Crystal & Symmetry & System & Theory & Remark & Result \\
\hline
orthorhombic W₃ReSe₄Te₄ & Imm2 & - & rVV10 & - & density of states within about 0.4 eV of the Fermi energy 0.222 states/eV per atom \\
W$_4$IrCuAl$_{10}$ & P4/mmm & neutral Cu-on-W antisite defect (site 2 of 3), 32-atom cell & MS-PBEl & - & density of states within about 0.4 eV of the Fermi energy 0.356 states/eV per atom \\
NaBa$_3$Ta$_2$O$_9$ & P$\bar{3}$m1 & neutral O vacancy (next to 1 Ta), 45-atom cell & DFT-PBEsol & - & density of states within about 0.4 eV of the Fermi energy 0.534 states/eV per atom \\
1T-HfTe$_2$ & - & - & HSE06+D3(BJ) & doubtful & density of states within about 0.4 eV of the Fermi energy 0.130 states/eV per atom \\
ZrMn$_6$GaGe$_5$ & P$\bar{6}$m2 & - & r2SCAN+rVV10 & - & density of states within about 0.4 eV of the Fermi energy 0.431 states/eV per atom; spin polarization ratio near the Fermi energy -12.61 %; max. atomic spin moment m$_s$ 2.460 μB \\
AgCu$_2$AuSn$_2$ & Cmcm & - & HISS & - & density of states within about 0.4 eV of the Fermi energy 0.253 states/eV per atom \\
W3MoGe2Si6 & C2/m & Al substituting for Si (next to 3 Mo, 5 Si and 2 W), 1 in 18 & DFT (r2SCAN) & - & density of states within about 0.4 eV of the Fermi energy 0.173 states/eV per atom \\
CaF2-type CoSi$_2$ & - & substitutional Rh on the Si site, 1 in 16 & DFT-PBEsol & - & density of states within about 0.4 eV of the Fermi energy 0.360 states/eV per atom \\
NbAuAl & P6$_3$/mmc & - & DFT (r2SCAN) & - & density of states within about 0.4 eV of the Fermi energy 0.633 states/eV per atom \\
CaAgZn$_4$ & F$\bar{4}$3m & substitutional Zr on the Ca site, 1 in 4 & optPBE-vdW & - & density of states within about 0.4 eV of the Fermi energy 0.441 states/eV per atom \\
Ca$_2$Ir$_3$ZnGa$_4$ & P$\bar{4}$m2 & substitutional Hg on the Ga site (site 2 of 3), 1 in 16 & SG4 & - & density of states within about 0.4 eV of the Fermi energy 0.457 states/eV per atom \\
SrNi$_2$Ga$_2$ & Cmme & substitutional Co on the Ni site (5-fold site), 1 in 12 & DFT (r2SCAN) & - & density of states within about 0.4 eV of the Fermi energy 0.606 states/eV per atom \\
TiPd2Zn & I4/mmm & - & WC & doubtful: the average over energy may be far from the value at the Fermi level itself, and can even change the other way & density of states within about 0.4 eV of the Fermi energy 0.759 states/eV per atom \\
HfSTe & P3m1 & - & rVV10 & - & density of states within about 0.4 eV of the Fermi energy 0.266 states/eV per atom \\
ZrTiCu$_2$Si$_4$ & P4mm & - & DFT-PBEsol & - & density of states within about 0.4 eV of the Fermi energy 0.403 states/eV per atom \\
MgRuIrSn & F$\bar{4}$3m & substitutional Sb on the Sn site, 25% Sb & SCAN+rVV10 & - & density of states within about 0.4 eV of the Fermi energy 0.253 states/eV per atom \\